BLYP predicts that Ir7Ag (space group P4/mmm) has a density of states within about 0.2 eV of the Fermi level of 1.048 states/eV per atom.